{"compound": "alpha-quartz SiO2", "space_group": "P3_221", "system": "S-Al pair (S_O–Al_Si)", "method": "HSE", "remark": "shallow levels aren't counted", "lowest stable charge [e]": -1}
{"compound": "monoclinic HfO2", "system": "La-F pair (La_Hf–F_O)", "method": "HSE", "remark": "shallow levels aren't counted", "lowest stable charge [e]": -2}
{"compound": "HfZrO4", "space_group": "Pc", "system": "Mg-for-Hf substitution (Mg_Hf), ordered mixed crystal", "method": "HSE", "remark": "shallow levels aren't counted", "lowest stable charge [e]": -2}
{"compound": "monoclinic ZrO2", "space_group": "P21/c", "system": "Al on Zr's site next to Y on Zr's site", "method": "HSE", "remark": "shallow levels aren't counted", "lowest stable charge [e]": -2}